Calculated properties

When the reaction Hf(MeCp)2Me(OMe) → Hf(MeCp)2(OMe)* + Me* (Hf(MeCp)2Me(OMe) = methoxo(methyl)bis(methylcyclopentadienyl)hafnium) on a-HfO₂ with an OH site density of 6.7 sites/nm² (1.19 nm² cell, gas at 10 Pa) is calculated with transition-state theory on ωB97M-V//r²SCAN+rVV10 (remark: r2SCAN+rVV10 missed its lab check on sticking probabilities; a lower path may exist; one patch of a glass that a learned potential made; other bonds change too; the product can fall back, so it assumes a further step that takes 1 s; with estimated vibrations), the log10 of the net rate per site in s⁻¹ at 150 °C, ignoring competing reactions is -9.3, the log10 of the net rate per site in s⁻¹ at 250 °C, ignoring competing reactions is -7.3, the log10 of the net rate per site in s⁻¹ at 350 °C, ignoring competing reactions is -8.7 and the log10 of the net rate per site in s⁻¹ at 450 °C, ignoring competing reactions is -9.8.
We ran transition-state theory on rev-vdW-DF2//r²SCAN+rVV10 on the reaction Ru(tmm)(CO)3 → Ru(tmm)(CO)2* + CO (Ru(tmm)(CO)3 = tricarbonyl(trimethylenemethane)ruthenium) at a full inhibitor layer of 2,2,6,6-tetramethyl-3,5-heptanedione (enol) (bound by Hthd + OH* → C11H19O2* + H2O; 1.4 per nm²) on a-SiO₂ with an OH site density of 4.1 sites/nm² (1.45 nm² cell, gas at 10 Pa) (remark: not checked against measurements; an unconfirmed saddle; one patch of a glass that a learned potential made; the reference layer relaxed to a lower form; the separated products may be too high; the slab has a lower form; with estimated vibrations) and found that its log10 of the net rate per site in s⁻¹ at 150 °C, ignoring competing reactions is -24.8, its log10 of the net rate per site in s⁻¹ at 250 °C, ignoring competing reactions is -20.4 and its log10 of the net rate per site in s⁻¹ at 350 °C, ignoring competing reactions is -17.4.
When the reaction MoO2Cl2 → MoO2Cl* + Cl* at a full inhibitor layer of benzenethiol (bound by PhSH → C6H5S* + ½ H2; 2.8 per nm²) on bare TiN(100) slab (1.78 nm² cell, gas at 10 Pa) is calculated with transition-state theory on r²SCAN+rVV10 (remark: not checked against measurements; from a constrained structure, not a true saddle; the inhibitors move aside, over an unknown barrier; the product can fall back, so it assumes a further step that takes 1 s; with estimated vibrations), the log10 of the net rate per site in s⁻¹ at 250 °C, ignoring competing reactions is 4.2, the log10 of the net rate per site in s⁻¹ at 400 °C, ignoring competing reactions is 3.9 and the log10 of the net rate per site in s⁻¹ at 550 °C, ignoring competing reactions is 1.0.
When the reaction [CH3O3S]* + Hf(NMe2)4 → NMe2* + [CH3O3S]Hf(NMe2)3* (Hf(NMe2)4 = tetrakis(dimethylamido)hafnium) at a full inhibitor layer of methanesulfonic acid (bound by MeSO3H → CH3SO3* + ½ H2; 5.7 per nm²), less one molecule per cell, on clean ruthenium (0001) surface (1.57 nm² cell, gas at 10 Pa) is calculated with transition-state theory on optB88-vdW//r²SCAN+rVV10 (remark: not checked against measurements; a chelated product may be lower; with estimated vibrations), the log10 of the net rate per site in s⁻¹ at 150 °C, ignoring competing reactions is -13.6, the log10 of the net rate per site in s⁻¹ at 250 °C, ignoring competing reactions is -12.0 and the log10 of the net rate per site in s⁻¹ at 350 °C, ignoring competing reactions is -11.1.
We ran transition-state theory on rev-vdW-DF2//r²SCAN+rVV10 on the reaction [C5H9O2]* + MoCl5 → Cl* + [C5H9O2]MoCl4 at a full inhibitor layer of pivalic acid (bound by tBuCOOH + OH* → C5H9O2* + H2O; 3.6 per nm²), less one molecule per cell, on amorphous Al2O3 with 7.2 OH per nm² (1.11 nm² cell, gas at 10 Pa) (remark: not checked against measurements; from a constrained structure, not a true saddle; one patch of a glass that a learned potential made; the slab has a lower form; with estimated vibrations) and found that its log10 of the net rate per site in s⁻¹ at 250 °C, ignoring competing reactions is -7.6, its log10 of the net rate per site in s⁻¹ at 400 °C, ignoring competing reactions is -6.4 and its log10 of the net rate per site in s⁻¹ at 550 °C, ignoring competing reactions is -5.7.
We ran transition-state theory on HSE06-D3(BJ)//r²SCAN+rVV10 on the reaction N-H* + SiH3Cl → N-SiH3* + HCl on amorphous Si₃N₄, surface groups: 4.3 NH₂/nm² + 4.3 NH/nm² (1.16 nm² cell, gas at 10 Pa) (remark: r2SCAN+rVV10 missed its lab check on sticking probabilities; its edge-sharing tetrahedra may be unusually reactive; one patch of a glass that a learned potential made; the adsorbed by-product has given its proton to another atom; the slab has a lower form) and found that its log10 of the net rate per site in s⁻¹ at 150 °C, ignoring competing reactions is 2.9, its log10 of the net rate per site in s⁻¹ at 250 °C, ignoring competing reactions is 2.5, its log10 of the net rate per site in s⁻¹ at 350 °C, ignoring competing reactions is 2.1 and its log10 of the net rate per site in s⁻¹ at 450 °C, ignoring competing reactions is 1.9.
When the reaction Mo(NtBu)2(NMe2)2 → Mo(NtBu)(NMe2)2* + NtBu* (Mo(NtBu)2(NMe2)2 = bis(tert-butylimido)bis(dimethylamido)molybdenum) at a full inhibitor layer of ethanol (bound by EtOH → C2H5O* + ½ H2; 6.7 per nm²), less one molecule per cell, on clean tungsten (110) surface (1.48 nm² cell, gas at 10 Pa) is calculated with transition-state theory on r²SCAN+rVV10 (remark: not checked against measurements; from a constrained structure, not a true saddle; its electronic state is in doubt; the final products' energy is unknown; the reference layer relaxed to a lower form; with estimated vibrations), the log10 of the net rate per site in s⁻¹ at 150 °C, ignoring competing reactions is -67.5, the log10 of the net rate per site in s⁻¹ at 250 °C, ignoring competing reactions is -55.9 and the log10 of the net rate per site in s⁻¹ at 350 °C, ignoring competing reactions is -48.0.
When the reaction [C5H4N]* + Mo(PhEt)2 → [C5H4N]Mo(PhEt)* + PhEt (Mo(PhEt)2 = bis(ethylbenzene)molybdenum) at a full inhibitor layer of pyridine (bound by pyridine → C5H4N* + ½ H2; 4.6 per nm²) on bare Mo(110) (1.54 nm² cell, gas at 10 Pa) is calculated with transition-state theory on rev-vdW-DF2//r²SCAN+rVV10 (remark: not checked against measurements; a structure isn't fully relaxed; from a constrained structure, not a true saddle; with estimated vibrations), the log10 of the net rate per site in s⁻¹ at 150 °C, ignoring competing reactions is -29.3, the log10 of the net rate per site in s⁻¹ at 250 °C, ignoring competing reactions is -24.2 and the log10 of the net rate per site in s⁻¹ at 350 °C, ignoring competing reactions is -20.6.